First-principles data

alpha-quartz germania
functional: r2SCAN+D4
density: 4.35 g cm⁻³
experimental value: density 4.25 g/cm³ (hexagonal, 298 K)

rhombohedral Ni$_{2}$KTe$_{3}$ (R$\bar{3}$m)
functional: r²SCAN
V/N: 27.7 Å³/atom

tetragonal K$_{2}$SnBr$_{6}$ (potassium hexabromostannate) (P4/mnc)
functional: r2SCAN+rVV10
density: 3.93 g cm⁻³
energy above the convex hull of competing phases: 5 meV atom⁻¹
atomisation energy per atom: 2.94 eV atom⁻¹
experimental value: K2SnBr6 (phase not stated): density 3.783 g/cm³

orthorhombic Sc$_{2}$YGdO$_{6}$ (Pmc2$_{1}$)
functional: PBE
E$_{form}$: -3.51 eV atom⁻¹

perovskite RbMnF3 (Pm-3m)
functional: HSE06
V/N: 15.4 Å³/atom

orthorhombic In$_{2}$Ba$_{3}$O$_{4}$Te$_{2}$ (Amm2)
functional: r2SCAN+rVV10
V/N: 25.2 Å³/atom

rhombohedral MgIn$_{2}$Se$_{4}$ (magnesium indium selenide) (R$\bar{3}$m)
functional: r2SCAN+rVV10
V/N: 27.1 Å³/atom

cubic Ir$_{4}$KO$_{8}$ (F$\bar{4}$3m)
functional: PBEsol
maximum magnetic moment on an individual atom: 0.06 μ_B
magnetic polarization J: 0.03 T
Fermi-level spin polarization magnitude: 18 %